Simulation summary

## low-density amorphous InGaZnO4 (5.24 g/cm³), In atom (bonded to 5 O; 3.85 Å from the defect) at interstitial H (charge +1; as a hydroxyl; nearest metals Ga at 2.4 Å, Zn at 2.5 Å, In at 2.9 Å, Zn at 2.9 Å and Zn at 3.0 Å)
r2SCAN results
remark: not checked against measurements; a learned potential made the glass; includes a lasting rearrangement of the glass; without the cell's charged background, about 0.2 eV higher per unit of positive charge; with the core hole its sign may differ
ΔE_B(In 1s, initial state) with respect to the pristine-film In average: 0.35 eV
initial-state In 1s core-level binding energy shift relative to the same atom in the defect-free structure: 0.04 eV